{"formula": "Co3Ga", "sg": "Fm-3m", "case": "(111) surface, ending in half a plane of Co over Co and Co and, on the other side, ending in half a plane of Co over Ga", "xc": "DFT (r2SCAN)", "mean surface energy [J/m²]": 2.22, "mean tensile surface stress averaged over directions [N/m]": 1.8}
{"formula": "E-Mg3Cr2Al18(100)", "case": "outermost layer MgAl4, subsurface 2 Al and, on the other side, outermost layer 2 Al, subsurface 4 Al", "xc": "DFT (r2SCAN)", "mean surface energy [J/m²]": 1.19, "mean tensile surface stress averaged over directions [N/m]": 1.3}
{"formula": "Ag2Al2SeS3(110)", "sg": "C2, #5", "case": "outermost layer Se, subsurface Al and, on the other side, outermost layer Ag, subsurface S", "xc": "DFT (r2SCAN)", "mean surface energy [J/m²]": 0.50, "mean tensile surface stress averaged over directions [N/m]": 0.0}
{"formula": "YAgZrS4", "sg": "Imma", "case": "(001) surface, ending in Zr2S4 over Ag and, on the other side, ending in Ag over 2 S", "xc": "DFT (r2SCAN)", "mean surface energy [J/m²]": 0.63, "filled surface states above valence top [eV]": 0.38, "mean tensile surface stress averaged over directions [N/m]": -0.2}
{"formula": "CsCl-type thorium monotelluride(111)", "case": "outermost layer Th, subsurface Te and, on the other side, outermost layer Te, subsurface Th", "xc": "r²SCAN+rVV10", "mean surface energy [J/m²]": 1.27, "mean tensile surface stress averaged over directions [N/m]": 1.7}
{"formula": "LuBiO2", "sg": "R-3m", "case": "(0001) surface, ending in O over Lu and, on the other side, ending in Bi over O", "xc": "DFT (r2SCAN)", "mean surface energy [J/m²]": 0.88, "mean tensile surface stress averaged over directions [N/m]": 0.8}
{"formula": "Nb7Mo(001)", "sg": "P4/mmm, #123", "case": "outermost layer Nb, subsurface Nb, Nb, Nb and Mo and, on the other side, outermost layer Nb, subsurface Nb, Nb and Mo", "xc": "DFT (r2SCAN)", "mean surface energy [J/m²]": 2.48, "mean tensile surface stress averaged over directions [N/m]": 0.3}
{"formula": "Pd2AuBi(111)", "sg": "Fm-3m, #225", "case": "outermost layer Bi, subsurface Pd and, on the other side, outermost layer Pd, subsurface Au", "xc": "DFT (r2SCAN)", "mean surface energy [J/m²]": 0.90, "mean tensile surface stress averaged over directions [N/m]": 2.3}
{"formula": "Cd2SnSiP4(001)", "sg": "I-4, #82", "case": "outermost layer a half layer of P, subsurface CdSi and, on the other side, outermost layer a half layer of P, subsurface CdSn", "xc": "DFT (r2SCAN)", "mean surface energy [J/m²]": 0.91, "filled surface states above valence top [eV]": 0.34, "empty surface states below conduction bottom [eV]": 0.47, "mean tensile surface stress averaged over directions [N/m]": 1.2}
{"formula": "SrPtAuSn2(101)", "sg": "P4/nmm, #129", "case": "outermost layer AuSn, subsurface PtSn and, on the other side, outermost layer 2 Sr, subsurface AuSn", "xc": "DFT (r2SCAN)", "mean surface energy [J/m²]": 0.85, "mean tensile surface stress averaged over directions [N/m]": 0.8}
{"formula": "Fe2AlSi(110)", "sg": "Pm-3m, #221", "case": "outermost layer Fe2AlSi, subsurface Fe2AlSi", "xc": "DFT (r2SCAN)", "mean surface energy [J/m²]": 1.92, "mean tensile surface stress averaged over directions [N/m]": 0.3}
{"formula": "Ti6O2N(0001)", "sg": "P-31m, #162", "case": "outermost layer 2 O, subsurface 3 Ti and, on the other side, outermost layer 3 Ti, subsurface N", "xc": "DFT (r2SCAN)", "mean surface energy [J/m²]": 2.18, "mean tensile surface stress averaged over directions [N/m]": -0.2}
{"formula": "Ca3GeN", "sg": "Pm-3m", "case": "(100) surface, ending in CaGe over Ca2N and, on the other side, ending in Ca2N over CaGe", "xc": "DFT (r2SCAN)", "mean surface energy [J/m²]": 0.77, "mean tensile surface stress averaged over directions [N/m]": 0.6}
{"formula": "Fe2RhPt(100)", "sg": "P4/mmm, #123", "case": "outermost layer FeRh, subsurface FePt and, on the other side, outermost layer FePt, subsurface FeRh", "xc": "DFT (r2SCAN)", "mean surface energy [J/m²]": 2.54, "mean tensile surface stress averaged over directions [N/m]": 2.8}
{"formula": "Y4Ge3", "sg": "I-43d", "case": "(100) surface, ending in Ge over 2 Y and, on the other side, ending in 2 Y over 2 Ge", "xc": "DFT (r2SCAN)", "mean surface energy [J/m²]": 1.38, "mean tensile surface stress averaged over directions [N/m]": 0.6}
{"formula": "tetragonal MnFeAs(100)", "sg": "P4/nmm, #129", "case": "outermost layer MnFeAs, subsurface MnFeAs", "xc": "DFT (r2SCAN)", "mean surface energy [J/m²]": 1.29, "mean tensile surface stress averaged over directions [N/m]": 0.9}
{"formula": "YCuAgIn", "sg": "F-43m", "case": "(111) surface, ending in Ag over In and, on the other side, ending in Y over Cu", "xc": "DFT (r2SCAN)", "mean surface energy [J/m²]": 1.26, "mean tensile surface stress averaged over directions [N/m]": 2.8}
{"formula": "Th3Tl5(001)", "sg": "Cmcm, #63", "case": "outermost layer ThTl3, subsurface Tl and, on the other side, outermost layer Tl, subsurface 2 Th", "xc": "DFT (r2SCAN)", "mean surface energy [J/m²]": 1.02, "mean tensile surface stress averaged over directions [N/m]": 2.0}
{"formula": "Dy2CuGe6(001)", "sg": "Amm2, #38", "case": "outermost layer 2 Ge, subsurface 2 Ge and Cu and, on the other side, outermost layer Dy, subsurface Ge", "xc": "DFT (r2SCAN)", "mean surface energy [J/m²]": 1.14, "mean tensile surface stress averaged over directions [N/m]": 0.5}
{"formula": "double perovskite Ba2NiOsO6(111)", "case": "outermost layer BaO3, subsurface Os and, on the other side, outermost layer Ni, subsurface BaO3", "xc": "DFT (r2SCAN)", "mean surface energy [J/m²]": 0.94, "mean tensile surface stress averaged over directions [N/m]": -1.0}
{"formula": "Sc5Co4Ni", "sg": "P4/mmm", "case": "(001) surface, ending in Sc over Co and, on the other side, ending in Ni over Sc", "xc": "DFT (r2SCAN)", "mean surface energy [J/m²]": 1.93, "mean tensile surface stress averaged over directions [N/m]": 0.7}
{"formula": "Li2PdSb", "sg": "F-43m", "case": "(100) surface, ending in half a plane of LiPd over LiSb", "xc": "DFT (r2SCAN)", "mean surface energy [J/m²]": 0.94, "mean tensile surface stress averaged over directions [N/m]": 0.5}
{"formula": "alpha-gallium(III) phosphate(10-11)", "sg": "P3121, #152", "case": "outermost layer a half layer of Ga, subsurface GaO", "xc": "DFT (r2SCAN)", "mean surface energy [J/m²]": 1.10, "filled surface states above valence top [eV]": 1.39, "empty surface states below conduction bottom [eV]": 0.33, "mean tensile surface stress averaged over directions [N/m]": 0.1}
{"formula": "L12 Ag3In(100)", "case": "outermost layer AgIn, subsurface 2 Ag and, on the other side, outermost layer 2 Ag, subsurface AgIn", "xc": "DFT (r2SCAN)", "mean surface energy [J/m²]": 0.91, "mean tensile surface stress averaged over directions [N/m]": 0.8}